Computed values

The reaction O-H* + Ru(tmm)(CO)3 → O-Ru(CO)3(tmm·H)* (Ru(tmm)(CO)3 = tricarbonyl(trimethylenemethane)ruthenium) at a full inhibitor layer of aniline (bound by aniline + OH* → C6H6N* + H2O; 2.3 per nm²), less one molecule per cell, on hydroxylated m-ZrO$_{2}$($\bar{1}$11), bridging OH coverage 4.5 nm⁻² (1.33 nm² cell) was studied in HSE06-D3(BJ)//r2SCAN+rVV10 (remark: not checked against measurements; other bonds change too), where its transition-state level, with the zero of energy at the separated reactants equals -0.03 eV, its reaction barrier from the adsorbed state equals 1.07 eV, its change in transition-state energy due to the inhibitor (inhibited − uninhibited, most favorable site on each) equals -0.22 eV and its reaction energy with the products still adsorbed, referenced to the separated reactants equals -0.18 eV.
Within r2SCAN with a full core hole, an O atom (neighbours Ga at 1.90 Å (which has 3 O), In at 2.07 Å (5 O), In at 2.33 Å (6 O), In at 2.40 Å (5 O); 2.42 Å from the defect) at an O vacancy (charge 0; the missing O was bonded to 2 In and 1 Ga; nearest metals Ga at 1.6 Å, In at 1.8 Å, In at 1.9 Å, In at 3.1 Å and Ga at 3.3 Å) in amorphous InGaZnO_x (In/Ga/Zn molar ratio 4/2/3) (1 eV broadening, energy scale calibrated to ZnO's measured peak) (remark: such values missed their lab check; a learned potential made the glass) is found to have an oxygen K-edge XAS onset (0.25 Mb cross-section threshold) of 531.63 eV, an absorption-weighted mean photon energy ⟨E⟩ at the O K edge from 528 to 548 eV of 538.29 eV, a X-ray absorption peak energy E$_{p}$ (O K edge, 1st of 3 peaks) of 533.1 eV, an O K-edge NEXAFS peak energy (2nd peak out of 3) of 536.5 eV and an E$_{peak}$ (O K-edge absorption, peak 3 of 3) of 544.2 eV.